Calculated properties

| crystal | system | theory | remark | Fermi-level-independent charge state in the band gap of amorphous In3GaZn2O8 [e] |
|---|---|---|---|---|
| Sn substituting for In, with H added, near the a-Al2O3/a-In3GaZn2O8 interface | 2.4 angstroms inside the In3GaZn2O8 (amorphous) from interface 1 | HSE06 | one site in one model; shallow levels aren't counted | 2 |